compound	space group	case	method	mean density of states in a window of roughly ±0.4 eV centred on EF [states/eV per atom]	spin polarisation of the electronic states near the Fermi level [%]	max. atomic spin moment ms [Bohr magnetons]
Au	Im-3m	Co substituting for Au, 1 in 32	BEEF-vdW	0.382	-28.85	1.674